SrMg2Sb2 (20-21) (P-3m1) / r2SCAN+rVV10 / surface energy: 0.70 J/m²
Ti4CuO2 (P-3m1) / r²SCAN / volume: 12.2 Å³ per atom
Ra3Er2O5Cl2 (I4/mmm) / r²SCAN / density: 7.74 g/cm³ / energy above competing phases: -14 meV/atom
filled skutterudite CeRu4P12 / r²SCAN / shear modulus: 119 GPa / Young's modulus: 292 GPa
Bi7Ta3O18 (P1), interstitial Al atom / r2SCAN, against HSE06's band edges / defect's deepest level, from the nearer band edge: 0.75 eV
Sr3Lu4O9 (R32), neutral O vacancy / r²SCAN / change of the net moment by a vacancy: 0.00 μB
Bi17W3O34 (P1) / r²SCAN / volume: 16.2 Å³ per atom
Sr2LuRuO6 double perovskite (010) / r²SCAN / surface energy: 1.40 J/m²
Zr8N5 (101) (P-4m2) / r²SCAN / surface energy: 2.21 J/m²
zinc-blende MgSe (110) / r2SCAN+rVV10 / semilocal electron affinity: 3.23 eV / semilocal ionisation energy: 6.56 eV
TiTc2Sb (311) (Fm-3m) / r2SCAN+rVV10 / work function: 3.92 eV
Lu2GeTe (I41/amd) / r2SCAN+rVV10 / volume: 25.5 Å³ per atom